- LaMnPt$_{2}$ (No. 166): r2SCAN nearest-neighbour bond length d(Mn–Pt) 2.63 Å, nearest-neighbour bond length d(La–Pt) 3.15 Å